Zr2PdH2 (space group I4/mmm), r2SCAN structure by LAK -> ballistic conductance per area (across the (001) plane) 0.745 ×10¹⁵ S/m², ballistic conductance per area (across the (100) plane) 0.786 ×10¹⁵ S/m², ballistic conductance per area (across the (110) plane) 0.806 ×10¹⁵ S/m², ballistic conductance per area (across the (101) plane) 0.800 ×10¹⁵ S/m², ballistic conductance per area (across the (111) plane) 0.816 ×10¹⁵ S/m²
tetragonal Nb4N5 (space group I4/m), after r2SCAN structural relaxation by r²SCAN + SOC -> ballistic conductance per area (across the (001) plane) 0.759 ×10¹⁵ S/m², ballistic conductance per area (across the (100) plane) 0.258 ×10¹⁵ S/m², ballistic conductance per area (across the (110) plane) 0.273 ×10¹⁵ S/m², ballistic conductance per area (across the (101) plane) 0.691 ×10¹⁵ S/m², ballistic conductance per area (across the (111) plane) 0.642 ×10¹⁵ S/m²
tetragonal LiRh2Si2 (space group P4/mbm), after r2SCAN structural relaxation by r2SCAN meta-GGA -> ballistic conductance per area (across the (001) plane) 0.435 ×10¹⁵ S/m², ballistic conductance per area (across the (100) plane) 0.389 ×10¹⁵ S/m², ballistic conductance per area (across the (110) plane) 0.386 ×10¹⁵ S/m², ballistic conductance per area (across the (101) plane) 0.423 ×10¹⁵ S/m², ballistic conductance per area (across the (111) plane) 0.411 ×10¹⁵ S/m²
tetragonal CaAu4Cd2 (space group I4/mmm), after r2SCAN structural relaxation by r2SCAN meta-GGA -> ballistic conductance per area (across the (001) plane) 0.453 ×10¹⁵ S/m², ballistic conductance per area (across the (100) plane) 0.491 ×10¹⁵ S/m², ballistic conductance per area (across the (110) plane) 0.478 ×10¹⁵ S/m², ballistic conductance per area (across the (101) plane) 0.464 ×10¹⁵ S/m², ballistic conductance per area (across the (111) plane) 0.470 ×10¹⁵ S/m²
rhombohedral In3Te4 (space group R-3m), after r2SCAN structural relaxation by r²SCAN + SOC (remark: without dispersion, so weakly bound layers or chains may lie too far apart) -> ballistic conductance per area (across the (0001) plane) 0.0706 ×10¹⁵ S/m², ballistic conductance per area (across the (10-10) plane) 0.215 ×10¹⁵ S/m², ballistic conductance per area (across the (11-20) plane) 0.213 ×10¹⁵ S/m², ballistic conductance per area (across the (10-11) plane) 0.214 ×10¹⁵ S/m²
hexagonal TiS (space group P-6m2), after r2SCAN structural relaxation by r2SCAN meta-GGA -> ballistic conductance per area (across the (0001) plane) 0.0832 ×10¹⁵ S/m², ballistic conductance per area (across the (10-10) plane) 0.0821 ×10¹⁵ S/m², ballistic conductance per area (across the (11-20) plane) 0.0831 ×10¹⁵ S/m², ballistic conductance per area (across the (10-11) plane) 0.0893 ×10¹⁵ S/m²
orthorhombic PdSn4 (space group Ccce), relaxed using the r2SCAN functional, c the shortest axis and b the longest by r2SCAN meta-GGA -> ballistic conductance per area (across the (001) plane) 0.388 ×10¹⁵ S/m², ballistic conductance per area (across the (100) plane) 0.394 ×10¹⁵ S/m², ballistic conductance per area (across the (010) plane) 0.348 ×10¹⁵ S/m², ballistic conductance per area (across the (110) plane) 0.397 ×10¹⁵ S/m², ballistic conductance per area (across the (101) plane) 0.388 ×10¹⁵ S/m², ballistic conductance per area (across the (011) plane) 0.397 ×10¹⁵ S/m²
L10 CuAu (space group P4/mmm) by LAK (remark: not checked against measurements; the lattice has imaginary phonons at 295 K in one or more functionals) -> ballistic conductance per area (across the (001) plane) 0.874 ×10¹⁵ S/m², ballistic conductance per area (across the (100) plane) 1.01 ×10¹⁵ S/m², ballistic conductance per area (across the (110) plane) 0.963 ×10¹⁵ S/m², ballistic conductance per area (across the (101) plane) 0.929 ×10¹⁵ S/m², ballistic conductance per area (across the (111) plane) 0.980 ×10¹⁵ S/m², ballistic conductance per area (mean over all planes) 0.955 ×10¹⁵ S/m²
orthorhombic ZrBi (space group Cmcm), structure optimized with r2SCAN, axes chosen so that c > b > a by DFT (PBEsol) -> ballistic conductance per area (across the (001) plane) 0.276 ×10¹⁵ S/m², ballistic conductance per area (across the (100) plane) 0.243 ×10¹⁵ S/m², ballistic conductance per area (across the (010) plane) 0.217 ×10¹⁵ S/m², ballistic conductance per area (across the (110) plane) 0.239 ×10¹⁵ S/m², ballistic conductance per area (across the (101) plane) 0.248 ×10¹⁵ S/m², ballistic conductance per area (across the (011) plane) 0.244 ×10¹⁵ S/m²
orthorhombic La3Pd4Si4 (space group Immm), structure optimized with r2SCAN, axes chosen so that c > b > a by LAK -> ballistic conductance per area (across the (111) plane) 0.462 ×10¹⁵ S/m²
tetragonal CuAuSn (space group I4/mmm) by TASK (remark: not checked against measurements) -> ballistic conductance per area (across the (001) plane) 0.540 ×10¹⁵ S/m², ballistic conductance per area (across the (100) plane) 0.769 ×10¹⁵ S/m², ballistic conductance per area (across the (110) plane) 0.735 ×10¹⁵ S/m², ballistic conductance per area (across the (101) plane) 0.769 ×10¹⁵ S/m², ballistic conductance per area (across the (111) plane) 0.737 ×10¹⁵ S/m², ballistic conductance per area (mean over all planes) 0.701 ×10¹⁵ S/m²
tetragonal La2MgCu2 (space group P4/mbm), after r2SCAN structural relaxation by HSE06 hybrid DFT -> ballistic conductance per area (across the (001) plane) 0.440 ×10¹⁵ S/m², ballistic conductance per area (across the (100) plane) 0.455 ×10¹⁵ S/m², ballistic conductance per area (across the (110) plane) 0.442 ×10¹⁵ S/m², ballistic conductance per area (across the (101) plane) 0.453 ×10¹⁵ S/m², ballistic conductance per area (across the (111) plane) 0.455 ×10¹⁵ S/m²
rock-salt ZrN (space group Fm-3m) by r²SCAN + SOC (remark: not checked against measurements) -> ballistic conductance per area (across the (001) plane) 1.05 ×10¹⁵ S/m², ballistic conductance per area (across the (110) plane) 1.13 ×10¹⁵ S/m², ballistic conductance per area (across the (111) plane) 1.16 ×10¹⁵ S/m², ballistic conductance per area (mean over all planes) 1.12 ×10¹⁵ S/m²
CaCu5-type LaCu5, after r2SCAN structural relaxation by LAK -> ballistic conductance per area (across the (0001) plane) 0.903 ×10¹⁵ S/m², ballistic conductance per area (across the (10-10) plane) 0.582 ×10¹⁵ S/m², ballistic conductance per area (across the (11-20) plane) 0.592 ×10¹⁵ S/m², ballistic conductance per area (across the (10-11) plane) 0.831 ×10¹⁵ S/m²
CrB-type ZrPt, crystal structure from r2SCAN, cell edges a, c, b in order of increasing length by DFT (PBEsol) (remark: the lattice has imaginary phonons at 295 K in one or more functionals) -> ballistic conductance per area (across the (111) plane) 0.471 ×10¹⁵ S/m²
tetragonal SrIn4 (space group I4/mmm), after r2SCAN structural relaxation by r2SCAN meta-GGA -> ballistic conductance per area (across the (001) plane) 0.151 ×10¹⁵ S/m², ballistic conductance per area (across the (100) plane) 0.310 ×10¹⁵ S/m², ballistic conductance per area (across the (110) plane) 0.297 ×10¹⁵ S/m², ballistic conductance per area (across the (101) plane) 0.292 ×10¹⁵ S/m², ballistic conductance per area (across the (111) plane) 0.289 ×10¹⁵ S/m²
rhombohedral AgInSe2 (space group R-3m), after r2SCAN structural relaxation by DFT (PBEsol) (remark: it has a gap, or nearly one, in some functional, so may be no metal; the lattice has imaginary phonons at 295 K in one or more functionals) -> ballistic conductance per area (across the (0001) plane) 0.248 ×10¹⁵ S/m², ballistic conductance per area (across the (10-10) plane) 0.204 ×10¹⁵ S/m², ballistic conductance per area (across the (11-20) plane) 0.205 ×10¹⁵ S/m², ballistic conductance per area (across the (10-11) plane) 0.202 ×10¹⁵ S/m²
ScAuGe (space group P63mc), r2SCAN structure by r2SCAN meta-GGA (remark: its Fermi surface is small, so slight doping could change this greatly) -> ballistic conductance per area (across the (0001) plane) 0.0465 ×10¹⁵ S/m², ballistic conductance per area (across the (10-10) plane) 0.0505 ×10¹⁵ S/m², ballistic conductance per area (across the (11-20) plane) 0.0499 ×10¹⁵ S/m², ballistic conductance per area (across the (10-11) plane) 0.0507 ×10¹⁵ S/m²
orthorhombic La2Zn5Sn (space group Cmcm), crystal structure from r2SCAN, cell edges a, c, b in order of increasing length by HSE06 hybrid DFT -> ballistic conductance per area (across the (111) plane) 0.325 ×10¹⁵ S/m²
orthorhombic LaCuGe2 (space group Cmcm), relaxed using the r2SCAN functional, c the shortest axis and b the longest by HSE06 hybrid DFT -> ballistic conductance per area (across the (111) plane) 0.303 ×10¹⁵ S/m²
BaAl2Si2 (space group Cmcm), r2SCAN structure, axes a < c < b by LAK -> ballistic conductance per area (across the (001) plane) 0.0804 ×10¹⁵ S/m², ballistic conductance per area (across the (100) plane) 0.125 ×10¹⁵ S/m², ballistic conductance per area (across the (010) plane) 0.112 ×10¹⁵ S/m², ballistic conductance per area (across the (110) plane) 0.125 ×10¹⁵ S/m², ballistic conductance per area (across the (101) plane) 0.120 ×10¹⁵ S/m², ballistic conductance per area (across the (011) plane) 0.0959 ×10¹⁵ S/m²
ZrPtGe (space group Pnma), r2SCAN structure, axes b < a < c by LAK (remark: its Fermi surface is small, so slight doping could change this greatly) -> ballistic conductance per area (across the (111) plane) 0.0475 ×10¹⁵ S/m²
hexagonal CaGe2 (space group P63mc), after r2SCAN structural relaxation by DFT (PBEsol) -> ballistic conductance per area (across the (0001) plane) 0.0839 ×10¹⁵ S/m², ballistic conductance per area (across the (10-10) plane) 0.106 ×10¹⁵ S/m², ballistic conductance per area (across the (11-20) plane) 0.107 ×10¹⁵ S/m², ballistic conductance per area (across the (10-11) plane) 0.106 ×10¹⁵ S/m²
LiAg2Al (space group Fm-3m), r2SCAN structure by r²SCAN + SOC -> ballistic conductance per area (across the (001) plane) 0.849 ×10¹⁵ S/m², ballistic conductance per area (across the (110) plane) 0.840 ×10¹⁵ S/m², ballistic conductance per area (across the (111) plane) 0.868 ×10¹⁵ S/m²